## Rh-Ni-Al compound RhNiAl₂ (Fm-3m), (110) face, 8.3 Å thick film
r2SCAN results
mean distance to the nearest neighbour: 2.477 Å
distance between the film's outermost nuclei: 6.411 Å
shortest distance between two atoms: 2.416 Å

## titanium niobium germanide (Ti₃NbGe₈) (C222), tungsten-on-titanium substitution (W_Ti) (site 2 of 2), 1 in every 6 substituted
optPBE-vdW results
remark: doubtful: it includes the strain energy of another functional's geometry
substitution energy: 1.9 eV